Task: estimate the r2SCAN+U result for monoclinic FeCdBiSrO6 in Pc.
Answer: magnetic moment per atom 0.00 μ_B/atom

Q: What does PBEsol give for a (11-22) slab of trigonal CoMn6Nb4Si in P-3m1 (no spin)?
A: The surface energy γ is 3.16 J/m2.

Task: estimate the r2SCAN result for hexagonal PtMg3La3Si2 in P-62m.
Answer: ρ_calc 5.67 g/cc, atomization energy per atom 4.32 eV/atom and N(E_F) 0.636 per eV per atom

Q: What does r2SCAN+rVV10 give for tetragonal GaHg2LiS4 in I-4?
A: The calculated band-gap energy is 1.52 eV.